First-principles data

Q: What does PBEsol give for B11 TiAg (+0.75% uniaxial strain along [100])?
A: The DOS within ~0.2 eV of E_F is 0.445 states/eV per atom, the mean carrier speed at the Fermi energy is 4.112 10⁵ m/s, the E(ε) − E(0) is 0.330 meV per atom and the longitudinal stress in uniaxial tension (+) or compression (−) is 1.147 GPa.

Task: estimate the PBEsol result for hexagonal BaCuP (barium copper phosphide) in P6₃/mmc (on the lattice of SrCuP) (remark: doubtful).
Answer: DOS within ~0.2 eV of E_F 0.080 states/eV per atom

Task: estimate the rev-vdW-DF2 result for SnReSe4 in P2/m.
Answer: DOS within ~0.2 eV of E_F 0.662 states/eV per atom, spin polarization around the Fermi energy 17.36 % and largest atomic spin magnetic moment 0.750 μB

Q: What does AM05 give for LiPbSi in P63/mmc (on the lattice of LiPbGe) (remark: doubtful)?
A: The DOS within ~0.2 eV of E_F is 0.436 states/eV per atom.

Q: What does PBEsol give for KTiHf2O6 in Fm-3m?
A: The DOS within ~0.2 eV of E_F is 0.411 states/eV per atom, the spin polarization around the Fermi energy is 96.98 % and the largest atomic spin magnetic moment is 1.207 μB.

Task: estimate the PBE result for tetragonal Cu-Rh-Co-Al compound Cu₂RhCoAl₄ in P4/mmm (remark: doubtful).
Answer: DOS within ~0.2 eV of E_F 0.420 states/eV per atom

Task: estimate the LDA result for cubic BiTe (bismuth telluride) in Fm-3m.
Answer: DOS within ~0.2 eV of E_F 0.775 states/eV per atom and mean carrier speed at the Fermi energy 12.34 10⁵ m/s

Q: What does PBEsol give for WMoN2 in P63/mmc (-1.5% biaxial strain in the (0001) plane)?
A: The DOS within ~0.2 eV of E_F is 0.354 states/eV per atom.

Q: What does PBE give for rhombohedral ZrMoC₂ (zirconium molybdenum carbide) in R-3m?
A: The DOS within ~0.2 eV of E_F is 0.325 states/eV per atom and the mean carrier speed at the Fermi energy is 4.921 10⁵ m/s.

Task: estimate the PBE result for monoclinic Ni-Pd-Sn compound Ni₃Pd₃Sn₂ in Pm (on the lattice of Ni3Cu3Sn2).
Answer: DOS within ~0.2 eV of E_F 0.486 states/eV per atom

Q: What does PBEsol give for tetragonal SnZr₂CGe₂ in I-4m2 (-3% biaxial strain in the (001) plane)?
A: The DOS within ~0.2 eV of E_F is 0.477 states/eV per atom and the average in-plane stress (tensile positive) is -1.674 GPa.

Task: estimate the LAK result for In3Sn2 in Fmmm (+2.4% biaxial strain in the (001) plane).
Answer: DOS within ~0.2 eV of E_F 0.453 states/eV per atom

Task: estimate the r²SCAN+rVV10 result for TaNbSe3 in P21/m (at 4 GPa).
Answer: DOS within ~0.2 eV of E_F 0.380 states/eV per atom

Q: What does PBE give for a sheet of WTe2 (+0.75% biaxial strain in its plane)?
A: The DOS within ~0.2 eV of E_F is 0.144 states/eV per atom, the E(ε) − E(0) is 1.636 meV per atom and the mean in-plane stress (σ_xx + σ_yy)/2 (negative in compression) is 0.928 N/m.

Task: estimate the PBEsol result for delta-VN.
Answer: DOS within ~0.2 eV of E_F 0.793 states/eV per atom

Task: estimate the r2SCAN result for rhombohedral ZrNb₃WC₅ (zirconium niobium tungsten carbide) in R3m.
Answer: DOS within ~0.2 eV of E_F 0.300 states/eV per atom

Task: estimate the PBEsol result for rhombohedral GaAlPSb in R3m.
Answer: DOS within ~0.2 eV of E_F 0.038 states/eV per atom

Q: What does LDA give for Zr2WTiSi4 in Pm (-2.4% uniaxial strain along [100], other dimensions held)?
A: The DOS within ~0.2 eV of E_F is 0.533 states/eV per atom, the E(ε) − E(0) is 10.73 meV per atom and the longitudinal stress in uniaxial tension (+) or compression (−) is -9.078 GPa.

Task: estimate the PBE result for cubic Nb₃TaN₄ (niobium tantalum nitride) in Pm-3m (remark: doubtful).
Answer: DOS within ~0.2 eV of E_F 0.421 states/eV per atom

Task: estimate the PBE result for monoclinic Co₂PtNiSi₄ (cobalt platinum nickel silicide) in Pm (+2.25% shear strain between [100] and [010]).
Answer: DOS within ~0.2 eV of E_F 0.276 states/eV per atom, E(ε) − E(0) 2.419 meV per atom and shear stress 2.684 GPa

Q: What does LAK give for monoclinic Pt-Ag-Cu compound PtAgCu₂ in P2/m?
A: The DOS within ~0.2 eV of E_F is 0.299 states/eV per atom and the mean carrier speed at the Fermi energy is 8.226 10⁵ m/s.

Task: estimate the rSCAN result for Be2TaScGa2 in P-3m1 (at 4 GPa).
Answer: DOS within ~0.2 eV of E_F 0.344 states/eV per atom

Task: estimate the PBEsol result for rhombohedral FePSe₃ in R-3 (-0.5% biaxial strain in the (0001) plane) (remark: doubtful).
Answer: DOS within ~0.2 eV of E_F 0.569 states/eV per atom

Task: estimate the PBE result for Pt3Cd3Sn2 in Pmm2 (+3% biaxial strain in the (001) plane) (remark: doubtful).
Answer: DOS within ~0.2 eV of E_F 0.364 states/eV per atom